[ωB97M-V/SMD//B3LYP-D4] second transition state of F⁻ attack on the Al2O3 model cluster AlCl2(H2O)-OAl(OH)2(H2O) in aqueous solution (Al–O cleavage pathway), 3 further explicit waters, etchant at 1 mol/L, a path on which the metal first binds the new group; at this point: Al-O breaks: Al–O(leaving group) Wiberg bond index = 0.11, IAO partial charge of the central Al = 1.26 e, q_IAO(leaving O) = -0.90 e
[ωB97M-V/SMD//B3LYP-D4] aqueous AlF2(H2O)-OAl(OH)2(H2O), before any attack on the bond shown by the dash: Al–O(leaving group) Wiberg bond index = 0.43, IAO partial charge of the central Al = 1.68 e, q_IAO(leaving O) = -0.90 e, HOMO eigenvalue = -11.103 eV, lowest virtual orbital energy εL (possibly a diffuse state) = 0.405 eV